Calculated properties

compound	space group	system	functional	result
monoclinic O₇PbTi₃	P2₁/m	(001) surface plane, terminated by O over O and Ti, from the bulk band edges	r2SCAN	conduction band minimum below the vacuum level 2.96 eV
gupeiite (triiron silicide)	-	(111) surface plane, terminated by a half-occupied layer of Fe over Fe and Fe and, on the other side, terminated by a half-occupied layer of Fe over Si	r2SCAN	mean E_surf 2.37 J/m^2; mean direction-averaged surface stress (tensile positive) 1.9 N/m
tetragonal Al₄GeRu₅	P4/mmm	(001) surface plane, terminated by a half-occupied layer of Ge over Ru	r2SCAN	direction-averaged surface stress (tensile positive) 0.9 N/m
PbSnTe2	R-3m	(10-14) surface, ending in PbSnTe2 over PbSnTe2	r2SCAN+rVV10	direction-averaged surface stress (tensile positive) 0.0 N/m